DFT results

Compound, Functional, Remark, Reaction energy with each species adsorbed separately [eV]
the reaction CH3CH2C(O)CHCHCHCH* → CH3CH2C(O)CHCHCHC* + H* on Ru(0001), rev-vdW-DF2, not checked against measurements, -0.33